clean TiN(100), reaction Ru(C6H6)(chd) → Ru(chd)* + C6H6* (Ru(C6H6)(chd) = (benzene)(1,3-cyclohexadiene)ruthenium) at a full inhibitor layer of acetylacetone (enol) (bound by Hacac → C5H7O2* + ½ H2; 3.4 per nm²), less one molecule per cell,, 1.78 nm² surface unit cell, gas-phase pressure of 10 Pa; transition-state theory on r2SCAN+rVV10 (remark: not checked against measurements; a by-product's leaving isn't counted; from a constrained structure, not a true saddle; its electronic state is in doubt; the product can fall back, so it assumes a further step that takes 1 s; with estimated vibrations); log10 of the site-normalised net rate (s⁻¹) at 150 °C, parallel reactions not considered: -16.6; log10 of the site-normalised net rate (s⁻¹) at 250 °C, parallel reactions not considered: -15.9; log10 of the site-normalised net rate (s⁻¹) at 350 °C, parallel reactions not considered: -15.3
a-Si3N4 with 4.3 NH2/nm² and 4.3 NH/nm², reaction N-H* + HfCp(NMe2)3 → N-Hf(C5H5)(NMe2)2* + HNMe2 (HfCp(NMe2)3 = (cyclopentadienyl)tris(dimethylamido)hafnium) at a full inhibitor layer of butylamine (bound by BuNH2 → C4H11N*; 1.7 per nm²), less one molecule per cell,, 1.16 nm² surface unit cell, gas-phase pressure of 10 Pa; transition-state theory on ωB97M-V//r2SCAN+rVV10 (remark: not checked against measurements; a spectator ligand has slipped on or left its metal; its edge-sharing tetrahedra may be unusually reactive; one patch of a glass that a learned potential made; the slab has a lower form; with estimated vibrations); log10 of the site-normalised net rate (s⁻¹) at 150 °C, parallel reactions not considered: -2.0; log10 of the site-normalised net rate (s⁻¹) at 250 °C, parallel reactions not considered: -2.5; log10 of the site-normalised net rate (s⁻¹) at 350 °C, parallel reactions not considered: -2.9
clean W(110), reaction Hf(OiPr)4 → C12H27HfO4* + H* (by C-H scission; Hf(OiPr)4 = tetraisopropoxohafnium) at a full inhibitor layer of acetic acid (bound by AcOH → C2H3O2* + ½ H2; 7.4 per nm²), less one molecule per cell,, 1.48 nm² surface unit cell, gas-phase pressure of 10 Pa; transition-state theory on rev-vdW-DF2//r2SCAN+rVV10 (remark: not checked against measurements; assumes that the H is carried off; with estimated vibrations); log10 of the site-normalised net rate (s⁻¹) at 150 °C, parallel reactions not considered: -28.6; log10 of the site-normalised net rate (s⁻¹) at 250 °C, parallel reactions not considered: -24.4; log10 of the site-normalised net rate (s⁻¹) at 350 °C, parallel reactions not considered: -21.5
clean Ru(0001), reaction HfCl4 → HfCl3* + Cl* at a full inhibitor layer of methanesulfonic acid (bound by MeSO3H → CH3SO3* + ½ H2; 5.7 per nm²), 1.57 nm² surface unit cell, gas-phase pressure of 10 Pa; transition-state theory on rev-vdW-DF2//r2SCAN+rVV10 (remark: not checked against measurements; a product has no bond to the surface, and might desorb; from a constrained structure, not a true saddle; includes a rearrangement of the surface; the inhibitors move aside, over an unknown barrier; the product can fall back, so it assumes a further step that takes 1 s; the top may be a constrained point on the way into the layer; with estimated vibrations); log10 of the site-normalised net rate (s⁻¹) at 150 °C, parallel reactions not considered: -7.0; log10 of the site-normalised net rate (s⁻¹) at 250 °C, parallel reactions not considered: -6.0; log10 of the site-normalised net rate (s⁻¹) at 350 °C, parallel reactions not considered: -7.0
amorphous SiO2 film surface with an areal OH density of 4.1/nm², reaction O-[C4H12NSi]* + HfCp(OMe)3 → O-Hf(C5H5)(OMe)2* + [C4H12NSi]OMe (HfCp(OMe)3 = (cyclopentadienyl)trimethoxohafnium) at a full inhibitor layer of bis(dimethylamino)dimethylsilane (bound by SiMe2(NMe2)2 + H* → SiC4H12N* + C2H7N; 2.1 per nm²), 1.45 nm² surface unit cell, gas-phase pressure of 10 Pa; transition-state theory on rev-vdW-DF2//r2SCAN+rVV10 (remark: not checked against measurements; an unconfirmed saddle; one patch of a glass that a learned potential made; the separated products may be too high; the slab has a lower form; with estimated vibrations); log10 of the site-normalised net rate (s⁻¹) at 150 °C, parallel reactions not considered: -20.0; log10 of the site-normalised net rate (s⁻¹) at 250 °C, parallel reactions not considered: -17.3; log10 of the site-normalised net rate (s⁻¹) at 350 °C, parallel reactions not considered: -15.5
amorphous Al2O3 with 7.2 OH per nm², reaction O-H* + Hf(NMe2)4 → O-Hf(NMe2)3* + HNMe2 (Hf(NMe2)4 = tetrakis(dimethylamido)hafnium) at a full inhibitor layer of acetic acid (bound by AcOH + OH* → C2H3O2* + H2O; 5.4 per nm²), less one molecule per cell,, 1.11 nm² cell, gas at 10 Pa; transition-state theory on rev-vdW-DF2//r2SCAN+rVV10 (remark: not checked against measurements; from a constrained structure, not a true saddle; one patch of a glass that a learned potential made; the reference layer relaxed to a lower form; the slab has a lower form; with estimated vibrations); log10 of the site-normalised net rate (s⁻¹) at 150 °C, parallel reactions not considered: -25.8; log10 of the site-normalised net rate (s⁻¹) at 250 °C, parallel reactions not considered: -22.0; log10 of the site-normalised net rate (s⁻¹) at 350 °C, parallel reactions not considered: -19.4
amorphous HfO2 film surface with an areal OH density of 6.7/nm², reaction O-H* + HfCl4 → O-HfCl3* + HCl at a full inhibitor layer of acetic acid (bound by AcOH + OH* → C2H3O2* + H2O; 6.7 per nm²), less one molecule per cell,, 1.19 nm² surface unit cell, gas-phase pressure of 10 Pa; transition-state theory on optB88-vdW//r2SCAN+rVV10 (remark: not checked against measurements; from a constrained structure, not a true saddle; one patch of a glass that a learned potential made; with estimated vibrations); log10 of the site-normalised net rate (s⁻¹) at 150 °C, parallel reactions not considered: -6.9; log10 of the site-normalised net rate (s⁻¹) at 250 °C, parallel reactions not considered: -3.1; log10 of the site-normalised net rate (s⁻¹) at 350 °C, parallel reactions not considered: -1.4
amorphous TiO2 with 4.1 OH per nm², reaction OH* + Hacac → acac* + H2O (Hacac = acetylacetone (enol)), 1.46 nm² cell, gas at 10 Pa; transition-state theory on rev-vdW-DF2//r2SCAN+rVV10 (remark: this method missed its lab check on sticking probabilities; one patch of a glass that a learned potential made; with estimated vibrations); log10 of the site-normalised net rate (s⁻¹) at 150 °C, parallel reactions not considered: 1.5; log10 of the site-normalised net rate (s⁻¹) at 250 °C, parallel reactions not considered: 1.6; log10 of the site-normalised net rate (s⁻¹) at 350 °C, parallel reactions not considered: 1.6; log10 of the site-normalised net rate (s⁻¹) at 450 °C, parallel reactions not considered: 1.6
clean Cu(111), reaction AcOH → C2H3O2* + H* (by C-H scission; AcOH = acetic acid), 0.88 nm² surface unit cell, gas-phase pressure of 10 Pa; transition-state theory on r2SCAN+rVV10 (remark: this method missed its lab check on sticking probabilities; assumes that the H is carried off; with estimated vibrations); log10 of the site-normalised net rate (s⁻¹) at 150 °C, parallel reactions not considered: -4.9; log10 of the site-normalised net rate (s⁻¹) at 250 °C, parallel reactions not considered: -3.7; log10 of the site-normalised net rate (s⁻¹) at 350 °C, parallel reactions not considered: -2.9; log10 of the site-normalised net rate (s⁻¹) at 450 °C, parallel reactions not considered: -2.3
bare Mo(110), reaction Ru(EtCp)(NC4H4) → C11H12NRu* + H* (by C-H scission; Ru(EtCp)(NC4H4) = (ethylcyclopentadienyl)(pyrrolyl)ruthenium), 1.12 nm² cell, gas at 10 Pa; transition-state theory on rev-vdW-DF2//r2SCAN+rVV10 (remark: this method missed its lab check on sticking probabilities; the adsorbed molecule has a nearly broken bond; with estimated vibrations); log10 of the site-normalised net rate (s⁻¹) at 150 °C, parallel reactions not considered: 4.2; log10 of the site-normalised net rate (s⁻¹) at 250 °C, parallel reactions not considered: 4.2; log10 of the site-normalised net rate (s⁻¹) at 350 °C, parallel reactions not considered: 4.1; log10 of the site-normalised net rate (s⁻¹) at 450 °C, parallel reactions not considered: 4.1
Cu2O(100) with 5.6 bridging OH/nm² (model of native copper oxide), reaction Ru(EtCp)2 → Ru(EtCp)* + EtCp* (Ru(EtCp)2 = bis(ethylcyclopentadienyl)ruthenium), 1.43 nm² surface unit cell, gas-phase pressure of 10 Pa; transition-state theory on r2SCAN+rVV10 (remark: this method missed its lab check on sticking probabilities; the product can fall back, so it assumes a further step that takes 1 s; the saddle may be that of another motion; with estimated vibrations); log10 of the site-normalised net rate (s⁻¹) at 150 °C, parallel reactions not considered: -33.5; log10 of the site-normalised net rate (s⁻¹) at 250 °C, parallel reactions not considered: -29.7; log10 of the site-normalised net rate (s⁻¹) at 350 °C, parallel reactions not considered: -27.1; log10 of the site-normalised net rate (s⁻¹) at 450 °C, parallel reactions not considered: -25.2
Si(100)-2×1 fully covered by H–Si–Si–OH dimers with the same orientation along the row, reaction Si-H* + MoO2Cl2 → Si-(MoO2Cl2·H)*, 1.18 nm² surface unit cell, gas-phase pressure of 10 Pa; transition-state theory on rev-vdW-DF2//r2SCAN+rVV10 (remark: this method missed its lab check on sticking probabilities; the product can fall back, so it assumes a further step that takes 1 s; with estimated vibrations); log10 of the site-normalised net rate (s⁻¹) at 150 °C, parallel reactions not considered: -5.0; log10 of the site-normalised net rate (s⁻¹) at 250 °C, parallel reactions not considered: -6.8; log10 of the site-normalised net rate (s⁻¹) at 350 °C, parallel reactions not considered: -8.0; log10 of the site-normalised net rate (s⁻¹) at 450 °C, parallel reactions not considered: -8.8
amorphous Ta2O5 film surface with an areal OH density of 4.7/nm², reaction O-[C3H9Si]* + MoCl5 → O-MoCl4* + [C3H9Si]Cl at a full inhibitor layer of (dimethylamino)trimethylsilane (bound by SiMe3(NMe2) + H* → SiC3H9* + C2H7N; 3.9 per nm²), less one molecule per cell,, 1.27 nm² surface unit cell, gas-phase pressure of 10 Pa; transition-state theory on HSE06-D3(BJ)//r2SCAN+rVV10 (remark: not checked against measurements; one patch of a glass that a learned potential made; the slab has a lower form; with estimated vibrations); log10 of the site-normalised net rate (s⁻¹) at 250 °C, parallel reactions not considered: -20.7; log10 of the site-normalised net rate (s⁻¹) at 400 °C, parallel reactions not considered: -16.1; log10 of the site-normalised net rate (s⁻¹) at 550 °C, parallel reactions not considered: -13.1
OH-terminated a-WO3 (4.1 OH/nm²) as a model for tungsten native oxide, reaction OH* + BuPO3H2 → O2P(OH)Bu* + H2O (BuPO3H2 = butylphosphonic acid), 1.46 nm² surface unit cell, gas-phase pressure of 10 Pa; transition-state theory on r2SCAN+rVV10 (remark: this method missed its lab check on sticking probabilities; an upper limit; from a constrained structure, not a true saddle; one patch of a glass that a learned potential made; with estimated vibrations); log10 of the site-normalised net rate (s⁻¹) at 150 °C, parallel reactions not considered: -0.5; log10 of the site-normalised net rate (s⁻¹) at 250 °C, parallel reactions not considered: 1.7; log10 of the site-normalised net rate (s⁻¹) at 350 °C, parallel reactions not considered: 1.3; log10 of the site-normalised net rate (s⁻¹) at 450 °C, parallel reactions not considered: 0.6